First-principles data

r2SCAN run on tetragonal Fe2Rh (I4/mmm, no. 139) finished: incompressibility = 201 GPa
r2SCAN run on tetragonal BaNiSn2Ge (I4mm, no. 107) finished: incompressibility = 67 GPa
r2SCAN run on Ti5NiIr4 (P4/mmm) finished: incompressibility = 229 GPa
r2SCAN+rVV10 run on tungstenite (WS2) (P63/mmc, no. 194) finished: incompressibility = 58 GPa; vs experimental value: bulk modulus = 61 GPa
r2SCAN run on monoclinic VSiP (C2/m, no. 12) finished: incompressibility = 180 GPa
r2SCAN+rVV10 run on orthorhombic ScSe3 (Cmcm, no. 63) finished: incompressibility = 60 GPa
r2SCAN+rVV10 run on rhombohedral K4HgP2 (R-3m, no. 166) finished: incompressibility = 19 GPa
r2SCAN+rVV10 run on triclinic C20H14N2 (P-1, no. 2) finished: incompressibility = 13 GPa